DFT results

AlBNP (space group P3m1), (11-20) facet, 9.5-Å-thick slab / MS2 (remark: doubtful: it includes the strain energy of another functional's geometry) / surface energy 1.40 J/m²